Simulation summary

HSE06 predicts that SrLaKSSe2 in Cmcm has a computed smallest valence-to-conduction band gap at the same k-point of 3.187 eV. r2SCAN predicts that Au2In3Sn in R3m has a volume of 24 Å^3/atom. mTASK predicts that Sc3InAlN5 in I4mm has an effective mass of electrons of 0.34 m0. r2SCAN+D3(BJ) predicts that ordered MoS1.75Se0.25 in Cm has a computed smallest valence-to-conduction band gap at the same k-point of 1.529 eV. r2SCAN predicts that PtAuCuZn in Pmmm has an average DOS within approximately ±0.2 eV of the Fermi level of 0.184 states/eV per atom, a ⟨v_F⟩ of 7.981 10⁵ m/s, an intraband plasma frequency ω_p (isotropic average) of 6.069 eV and a ρ × λ (directional average) of 14.62 10⁻¹⁶ Ω m². LDA predicts that Ag2CdSnTe4 in I-42m has a volume of 32 Å^3/atom. LAK gives Pt4Pd4MgCd in C2/m (remark: doubtful: it includes the strain energy of another functional's geometry) a heat of formation of -0.3 eV atom⁻¹. rSCAN gives CrAu3 in Pm-3m a heat of formation of -0.1 eV atom⁻¹.